Calculated properties

PET-MAD-S 1.6 (machine-learned potential) run on zirconium titanium nitride (Zr3TiN4) (space group P4/mmm), +0.75% isotropic strain within the (001) plane finished: volume per atom = 12 Å³ per atom
DFT-LDA run on ZrN (space group P63/mmc), -0.5% biaxial strain in the (11-20) plane (remark: doubtful) finished: average vF = 4.908 10⁵ m/s
GGA-PBEsol run on Ga5P4As (space group R3m) finished: computed electronic band gap = 1.2 eV [lab value: GaP0.8As0.2 (alloy, F-43m): band gap = 2.06 eV (polycrystal, indirect, photovoltaic and luminescence)]
r2SCAN+D3(BJ) run on GaHO2, 2D sheet finished: ionization energy = 6.0 eV
vdW-DF-cx run on BeZn4Te5 (space group I-4m2) (remark: doubtful: it includes the strain energy of another functional's geometry) finished: formation energy = -0.4 eV/atom
GGA-PBEsol run on BaSrHfTiO6 (space group I-4) finished: volume per atom = 13 Å³ per atom
PET-OMat-S (machine-learned potential) run on Au3Sn intermetallic (space group Pm-3m) finished: C11 = 91.17 GPa, C12 = 80.41 GPa, C44 = -10.88 GPa
GGA-PBE run on kesterite-type Cu2ZnSnS4, uniaxial strain ε = -2.25% along [001] finished: strain energy = 1.625 meV atom⁻¹, uniaxial normal stress (compression negative) = -1.086 GPa
optB88-vdW run on romarchite (SnO), (001) biaxial strain, ε∥ = +1.5%, ε⊥ = 0 (remark: doubtful: the pseudopotential, basis or grid may have caused an error; without LO-TO splitting) finished: top zone-centre optical mode = 534 cm-1
GGA-PBE run on hexagonal close-packed Sn, at p = 3 GPa finished: relative volume change = -5.566 %
GGA-PBE run on indium gallium tungsten oxide (In3Ga3WO12) (space group R3), -1% isotropic strain within the (0001) plane finished: volume per atom = 12 Å³ per atom
GGA-PBE run on AlB3P4 (space group Pmm2) (remark: doubtful: it includes the strain energy of another functional's geometry) finished: formation energy = 0.1 eV/atom
r2SCAN+D3(BJ) run on BrF3 (space group Cmc21), uniaxial strain ε = +3% along [001] finished: ρ = 3.764 g/cm3, mean nearest-neighbour (NN) spacing = 1.833 Å, longest Br–neighbour distance in the first coordination sphere = 1.807 Å
GGA-PBE run on Sr2HfMnO6 (space group P4/mmm) (remark: not the ground state) finished: maximum site-projected spin moment = 2.727 μB
PET-MAD-S 1.6 (machine-learned potential) run on Al2PAs (space group R3m), +1% isotropic strain within the (0001) plane finished: volume per atom = 22 Å³ per atom
SevenNet-0 (machine-learned potential) run on AgCu5Sn2 (space group Pm), +1% biaxial strain in the (001) plane finished: strain energy = 0.935 meV atom⁻¹, direction-averaged in-plane stress σip (positive for tension) = 0.989 GPa